First-principles data

With r²SCAN-D4//ωB97X-D3(BJ), we obtain for the dissociation of IrF₃Cl into IrF₃ and Cl in the gas phase (remark: not checked against measurements) a ΔE_diss(0 K) of 3.35 eV. Calculations on the gas-phase dissociation Al(iPr)Cl → AlCl + iPr with ωB97M-V//ωB97X-D3(BJ) (remark: not checked against measurements) yield a ΔE_diss(0 K) of 0.91 eV. Calculations on the gas-phase dissociation Ni(EtCp)H → NiH + EtCp with B2GP-PLYP-D3(BJ)//ωB97X-D3(BJ) (remark: not checked against measurements; spin-contaminated) yield a ΔE_diss(0 K) of 3.09 eV. Calculations on the gas-phase dissociation RuOF3 → RuF3 + O with CCSD(T)//ωB97X-D3(BJ) (remark: not checked against measurements; some of this molecule's thresholds have a large triples correction) yield a ΔE_diss(0 K) of 4.04 eV. Calculations on the gas-phase dissociation SiBr(OMe) → SiBr + OCH3 with B2GP-PLYP-D3(BJ)//ωB97X-D3(BJ) (remark: not checked against measurements) yield a ΔE_diss(0 K) of 4.75 eV. With r²SCAN-D4//ωB97X-D3(BJ), we obtain for the dissociation of gaseous Pt(CO)₃(PH₃) into Pt(CO)₂(PH₃) and CO (remark: not checked against measurements) a ΔE_diss(0 K) of 0.93 eV. Calculations on the dissociation of YH₂ into YH and H in the gas phase with r²SCAN-D4//ωB97X-D3(BJ) (remark: not checked against measurements) yield a ΔE_diss(0 K) of 2.98 eV. Calculations on the dissociation of gaseous RuF(OH) into RuF and OH with CCSD(T)//ωB97X-D3(BJ) (remark: not checked against measurements) yield a ΔE_diss(0 K) of 4.26 eV.